| Crystal | Case | Functional | Remark | Transition-state energy relative to the separated reactants [eV] | Transition-state energy relative to the adsorbed state [eV] | ETS(inhibited) − ETS(uninhibited), each at its best site [eV] |
|---|---|---|---|---|---|---|
| amorphous Si3N4 with 4.3 NH2 and 4.3 NH per nm² | reaction Mo(CO)6 → Mo(CO)5* + CO at a full inhibitor layer of benzotriazole (bound by benzotriazole + NH2* → C6H4N3* + NH3; 3.4 per nm²), 1.16 nm² cell | optB88-vdW//r²SCAN+rVV10 | not checked against measurements; a higher saddle may lie on the way; from a constrained structure, not a true saddle; its edge-sharing tetrahedra may be unusually reactive; one patch of a glass that a learned potential made; the constraint may raise the top; the slab has a lower form | 2.61 | 3.42 | 2.18 |